Formula & Symmetry & System & Theory & Remark & Result \\
\hline
HfSiO$_{4}$ (amorphous) & - & one N2 molecule, at one cell's bottleneck, in a ring of 2 Hf, 6 Si and 8 O atoms, centred 1.5 Å from the nearest atom of the undisturbed glass, closest contact N to O 2.46 Å & transition-state theory on r2SCAN+rVV10 & not checked against measurements; a learned potential made the glass; bonds of the glass change; uncertain by an order of magnitude or more; a real film may be far more permeable & log_10 of the 25 °C dilute-gas permeability through that cell, expressed in mol s⁻¹ m⁻¹ Pa⁻¹ -34.3; log_10 of the 200 °C dilute-gas permeability through that cell, expressed in mol s⁻¹ m⁻¹ Pa⁻¹ -27.1; log_10 of the 400 °C dilute-gas permeability through that cell, expressed in mol s⁻¹ m⁻¹ Pa⁻¹ -23.4; log_10 of the 900 °C dilute-gas permeability through that cell, expressed in mol s⁻¹ m⁻¹ Pa⁻¹ -19.5 \\
TiZrPb$_{2}$O$_{6}$ & R3m & molybdenum atom occupying a titanium lattice site & HSE06 hybrid DFT & less sure for a partly filled d or f shell; a charge may not be stable; the host's gap is unsure & E(+/0) - E$_{VBM}$ 2.51 eV; E$_{CBM}$ - E(+/0) 1.42 eV; E(0/-) - E$_{VBM}$ 2.67 eV; E$_{CBM}$ - E(0/-) 1.26 eV \\
amorphous InGaZnO4 (cooled at 3 K/ps) & - & In atom (bonded to 5 O at 2.06 to 2.26 Å) (the higher in coupling of 2 such), defect-free, quenched sample 1 & LAK on r2SCAN geometries & such values missed their lab check, which had only other elements; a learned potential made the glass & nuclear quadrupole interaction constant C_Q(¹¹⁵In) 336 MHz \\
NiSi$_{2}$ & Fm$\bar{3}$m & isolated 2.87 nm thick (100) slab, 21 atomic layers, both faces Si-terminated, 300 K, current along [011] & PBEsol on rescaled r2SCAN geometries & not checked against measurements & ballistic conductance per width G/W at -0.2 eV relative to the Fermi level 19.0 G₀/nm; ballistic conductance per width G/W at -0.1 eV relative to the Fermi level 20.4 G₀/nm; ballistic conductance per width G/W at +0.1 eV relative to the Fermi level 24.4 G₀/nm; ballistic conductance per width G/W at +0.2 eV relative to the Fermi level 24.3 G₀/nm \\
MeNH2 adsorbed on bare NiAl(110) & - & coverage 1.08 per nm², intact & RPBE & the same calculation in r2SCAN+rVV10 missed its lab check & adsorption energy E$_{ads}$ (negative = exothermic) -0.57 eV \\
HfO$_{2}$ (Pbcn, SG 60) with lead at 6.25% of cation sites, charge neutrality being kept by oxygen vacancies at 3.12% of oxygen sites & - & stress-free, one quasi-random Hf30Pb2O62 cell & r2SCAN+rVV10 & - & cell volume normalized per cation site 36.33 Å3 \\
amorphous InGaZnO_x (In/Ga/Zn molar ratio 3/1/2) & - & In atom (bonded to 4 O and 1 H; to 5 O without the defect; 1.87 Å from the defect) at an O vacancy holding one H (charge -1; as H on metal; the missing O was bonded to 4 In; nearest metals In at 1.9 Å, In at 2.0 Å, In at 2.3 Å, In at 2.3 Å and Ga at 3.5 Å) & LAK on r2SCAN geometries & such values missed their lab check, which had only other elements; a learned potential made the glass; metals trap two of the electrons, and in HSE06 such forms are almost never as stable as charge +1 & nuclear quadrupole interaction constant C_Q(¹¹⁵In) -87 MHz \\
5-atom Ta nucleus on a Cu(100) substrate & - & unreacted with the surface & RPBE & the same calculation in r2SCAN+rVV10 missed its lab check & energy of the heaped or upright form less the flat-lying form -0.71 eV \\
0.5 ML O(3-fold hollow)/Mo(110)-(2×1) & - & C atom (bonded to 2 F and C, and to Mo of the surface; one of 2 alike) of intact adsorbed hexafluorobutadiene, coverage 0.89 per nm² & PBEsol ΔSCF on r2SCAN+rVV10 geometries & not checked against measurements; a bond of the surface opens & C 1s CLS (reference: C bonded to 2 F and C in C$_{4}$F$_{6}$ gas, adsorbate-free surface WF added) -3.11 eV \\
amorphous InGaZnO_x (In/Ga/Zn molar ratio 4/2/3) & - & Ga atom (bonded to 5 O at 1.89 to 2.01 Å), defect-free, quenched sample 4 & HSE06 on r2SCAN geometries & such values missed their lab check; a learned potential made the glass & NQCC C_Q for Ga-71 13.7 MHz \\
the reaction BH* → B* + H* on Rh(111) precovered with 13.9 F per nm² & - & 1.01 nm² cell & harmonic transition-state theory on RPBE//rev-vdW-DF2 & an adsorbed state may be short-lived; only an estimate, as no saddle converged & lg(k$_{fwd}$/s⁻¹) at 200 °C -9.9; lg(k$_{fwd}$/s⁻¹) at 300 °C -5.9; lg(k$_{fwd}$/s⁻¹) at 400 °C -3.1 \\
amorphous InGaZnO_x (In/Ga/Zn molar ratio 1/1/4) & - & O atom (bonded to 1 In, 1 Ga and 1 Zn; 2.94 Å from the defect) at an O vacancy holding one H (charge +1; as H on metal; the missing O was bonded to 1 Ga and 2 Zn; nearest metals Zn at 1.9 Å, Ga at 1.9 Å, Zn at 2.3 Å, Zn at 3.5 Å and In at 3.6 Å) & r2SCAN meta-GGA & such values missed their lab check; a learned potential made the glass & ¹⁷O quadrupolar coupling constant C_Q -4.22 MHz; electric-field-gradient (EFG) asymmetry η 0.65 \\
pair of neutral Pd and Xe atoms in vacuum & - & lowest electronic state found, spin-unrestricted & scalar-relativistic r2SCAN & - & ⟨S²⟩(R = 0.8 Å) 2.01; ⟨S²⟩(R = 0.9 Å) 0.40; ⟨S²⟩(R = 1 Å) 0.00; ⟨S²⟩(R = 1.1 Å) 0.00; ⟨S²⟩(R = 1.2 Å) 0.00; ⟨S²⟩(R = 1.3 Å) 0.00 \\
gas-phase reaction CHCCHCCCHCHO → CHCCHCCCH + HCO & - & - & optB88-vdW//PBE0-D3(BJ) & not checked against measurements & reaction enthalpy at 298 K 331.3 kJ/mol \\
bare TiN(100) slab & - & reaction Ru(EtCp)(dmpd) → Ru(EtCp)* + dmpd* (Ru(EtCp)(dmpd) = (2,4-dimethylpentadienyl)(ethylcyclopentadienyl)ruthenium) at a full inhibitor layer of acetylacetone (enol) (bound by Hacac → C5H7O2* + ½ H2; 3.4 per nm²), 1.78 nm² cell, gas at 10 Pa & transition-state theory on optB88-vdW//r2SCAN+rVV10 & not checked against measurements; a surface atom is drawn up, over an unknown barrier; from a constrained structure, not a true saddle; its electronic state is in doubt; with estimated vibrations & log10 of the first-order rate constant for reaction of the adsorbed species, in s⁻¹, at 250 °C -52.6 \\
clean (001) surface of silicon with 2×1 periodicity & - & reaction H2O(g) → OH* + H* (dissociative adsorption; OH goes to the Si atom and H to the Ge atom) at neighbouring atoms of two dimers in one row (bare Si and bare Ge), 2.36 nm² cell & HSE06-D3(BJ)//r2SCAN+rVV10 & not checked against measurements; the adsorbed state is at another site & pre-reaction adsorption energy, negative when bound -0.88 eV \\
Nb$_{3}$Bi$_{2}$S$_{6}$ & P6$_{3}$/mcm & r2SCAN structure & HSE06 hybrid DFT & - & ballistic conductance per unit area across the (0001) plane 0.125 ×10¹⁵ S/m²; ballistic conductance per unit area across the (10$\bar{1}$0) plane 0.239 ×10¹⁵ S/m²; ballistic conductance per unit area across the (11$\bar{2}$0) plane 0.240 ×10¹⁵ S/m²; ballistic conductance per unit area across the (10$\bar{1}$1) plane 0.240 ×10¹⁵ S/m² \\
Heusler GaTiNi$_{2}$ & Fm$\bar{3}$m & r2SCAN structure & DFT (PBEsol) & the lattice has imaginary phonons at 295 K in one or more functionals & ρ₀λ figure of merit in the constant-mean-free-path approximation 9.71 ×10⁻¹⁶ Ω m² \\
GaP & - & phosphorus vacancy defect complexed with a silicon atom occupying a gallium lattice site, in its lowest form at each charge & r2SCAN meta-GGA & the pair may not be bound; not checked against measurements & E(2+/0) - E$_{VBM}$ 0.57 eV; pressure dependence of the (+2/0) level above E$_{V}$, d(E$_{T}$ − E$_{V}$)/dP -50 meV/GPa; pressure coefficient of the (+2/0) transition level relative to the conduction band, as depth below the CBM 31 meV/GPa \\
diamond cubic Si & Fd-3m & Ge on Si's site next to interstitial Si, charge -1, spin 1/2, about Cs symmetry, nucleus: Si with 3 Si at 2.29 to 2.47 Å and 1 Ge at 2.50 Å, part of the defect, 2.5 Å from the atom with the most spin & HSE06 hybrid DFT & probably depends on the cell's size; sensitive to the k-mesh & N↑ − N↓ in the atom's Voronoi cell 0.122 electrons; s-projected spin magnetization within the atom's PAW sphere 0.002 electrons; p-projected spin magnetization within the atom's PAW sphere 0.046 electrons; d-orbital spin population in the atom's PAW sphere 0.001 electrons \\
aqueous [Ir(NH3)(OH)(H2O)4]²⁺ & - & octahedral, singlet & B3LYP-D4/C-PCM with no outer waters & - & length of the O–H bond to the most positive H atom 0.974 Å; zero-point vibrational energy (ZPVE) 410.2 kJ/mol; ligancy of Ir 6 \\
amorphous InGaZnO_x (In/Ga/Zn molar ratio 2/1/1) & - & O atom (bonded to 4 In; 3.43 Å from the defect) at an O vacancy holding one H (charge +1; as H on metal; the missing O was bonded to 3 In and 1 Ga; nearest metals In at 2.0 Å, Ga at 2.0 Å, In at 2.7 Å, In at 3.3 Å and Ga at 3.6 Å) & r2SCAN meta-GGA & not checked against measurements; a learned potential made the glass; without the cell's charged background, about 0.2 eV higher per unit of positive charge; with the core hole its sign may differ & initial-state O 1s core-level shift (CLS) from the mean O binding energy in the defect-free film -0.21 eV; ΔE$_{B}$(O 1s, initial state) with respect to the same site in the defect-free cell -0.15 eV \\
gas-phase reaction Ti(C5Me5)H3 → Ti(C5Me5)H2 + H & - & - & CCSD(T)//PBE0-D3(BJ) & not checked against measurements; a structure keeps a stray imaginary mode & ΔH$_{diss}$(298 K) of the bond 254.4 kJ/mol \\
amorphous In-Zn oxide (In:Zn = 1:1) & - & In atom (neighbours O at 2.08, 2.12, 2.15, 2.20 and 2.23 Å; H at 2.22 Å; nearest metal Zn at 2.93 Å; 2.22 Å from the defect) at interstitial H (charge 0; as H on metal; nearest metals Zn at 1.7 Å, In at 2.2 Å, Zn at 2.3 Å, In at 2.6 Å and Zn at 2.9 Å) & LAK on r2SCAN geometries & a learned potential made the glass; the structure isn't a minimum in HSE06; the isotropic part lacks core polarization; this form is never the stable one in HSE06 & isotropic hyperfine constant A$_{iso}$ of ¹¹⁵In -142 MHz; ¹¹⁵In HFCC (smallest-magnitude principal component) -129 MHz; intermediate-magnitude principal value of the ¹¹⁵In hyperfine tensor -149 MHz; principal hyperfine parameter A$_{ii}$ of ¹¹⁵In (largest in magnitude) -150 MHz \\